Formula & Space group & System & Theory & Remark & Result \\
\hline
CsCl-type LiAg & Pm-3m & r2SCAN structure & r²SCAN + spin-orbit coupling + Boltzmann transport with a constant mean free path & not checked against measurements & transverse orbital magnetoresistance ratio averaged over three axes for field times mean free path of 100 T nm 0.73 %; transverse orbital magnetoresistance ratio averaged over three axes for field times mean free path of 1000 T nm 25 %; orbital Δρ∥/ρ0 averaged over three axes at Bℓ = 100 T·nm 0.086 %; orbital Δρ∥/ρ0 averaged over three axes at Bℓ = 1000 T·nm 1.2 % \\
fluorinated α-Al2O3(0001) with 15.3 F/nm² & - & ligand transfer F* + BCl3 → Cl* + BFCl2, which hands Cl to a top Al atom (originally bonded to 3 O and 3 F; already with 1 Cl in place of as many F), periodic surface cell, 1.37 nm² in area & r²SCAN+rVV10 & not checked against measurements; a surface atom is also pulled from its site & reaction energy from the separated reactants to the adsorbed products, before desorption 1.80 eV \\